compound  symmetry  case  theory  remark  result
Si32C16O48H32 model of organosilicate glass (SiCOH) in which one bridge in four is CH2  -  one He atom, deepest energy well in a single cell, centered 3.18 Å from the closest atom of the undisturbed matrix, with a closest contact of 3.17 Å between He and O  r2SCAN on r2SCAN+rVV10 geometries  not checked against measurements; the glass is a bond-switching model  solution energy (from the free gas, negative if bound) -0.01 eV
Ti5Si3  P63/mcm  Ni on Ti's site, the lowest of the inequivalent sites, rich limits set by the pure elements or spontaneous vacancies, ignoring other compounds  DFT-r2SCAN  not checked against measurements; a lower electronic state may exist  solution energy (Ti-rich, Ni from bulk Ni) 1.06 eV; solution energy (Si-rich, Ni from bulk Ni) -0.24 eV